Computed values

Crystal & Symmetry & System & Method & Remark & Result \\
\hline
CdAu3 & Pm-3m & - & LDA & - & density of states within about 0.2 eV of the Fermi level 0.301 states/eV per atom; mean Fermi velocity 11.77 10⁵ m/s; shear modulus (Hill average) 24.93 GPa; Young's modulus (Hill average) 71.21 GPa; elastic constant C11 184.6 GPa; elastic constant C12 155.6 GPa \\
hcp Mg & P63/mmc & - & r2SCAN & - & density of states within about 0.2 eV of the Fermi level 0.388 states/eV per atom; Drude plasma energy (mean over directions) 7.204 eV; Drude plasma energy (in the basal plane) 6.965 eV; Drude plasma energy (along c) 7.659 eV; resistivity times mean free path, ρλ (mean over directions) 11.00 10⁻¹⁶ Ω m²; resistivity times mean free path, ρλ (in the basal plane) 11.52 10⁻¹⁶ Ω m² \\
LaCuSi & P6_3/mmc & - & PBEsol & doubtful & density of states within about 0.2 eV of the Fermi level 0.475 states/eV per atom \\
hexagonal close-packed Re & - & -2.4% (0001) biaxial strain & r2SCAN & - & density of states within about 0.2 eV of the Fermi level 0.698 states/eV per atom; energy relative to the unstrained cell 47.81 meV/atom; mean in-plane stress, positive in tension -22.36 GPa \\
ζ′-Au5Sn & - & - & PBEsol & - & density of states within about 0.2 eV of the Fermi level 0.275 states/eV per atom; Drude plasma energy (mean over directions) 6.338 eV; Drude plasma energy (in the basal plane) 6.607 eV; Drude plasma energy (along c) 5.763 eV; resistivity times mean free path, ρλ (mean over directions) 12.16 10⁻¹⁶ Ω m²; resistivity times mean free path, ρλ (in the basal plane) 11.00 10⁻¹⁶ Ω m² \\
Nb & Im-3m & 3 GPa & r2SCAN & - & density of states within about 0.2 eV of the Fermi level 1.433 states/eV per atom; mean Fermi velocity 5.932 10⁵ m/s \\
cubic TiC & - & - & LDA & - & density of states within about 0.2 eV of the Fermi level 0.146 states/eV per atom \\
VWN & P4/nmm & - & LDA & - & density of states within about 0.2 eV of the Fermi level 0.439 states/eV per atom \\
AlNbRu2 & P4/mmm & - & WC & - & density of states within about 0.2 eV of the Fermi level 0.300 states/eV per atom; mean Fermi velocity 4.525 10⁵ m/s \\
TaWMoC2 & R3m & - & r²SCAN+SOC & - & density of states within about 0.2 eV of the Fermi level 0.500 states/eV per atom \\
ZrHg3 & Pm-3m & - & optB88-vdW & - & density of states within about 0.2 eV of the Fermi level 0.839 states/eV per atom; mean Fermi velocity 3.940 10⁵ m/s \\
NbMo2Pt & P4_2/mmc & - & r2SCAN & - & density of states within about 0.2 eV of the Fermi level 1.155 states/eV per atom \\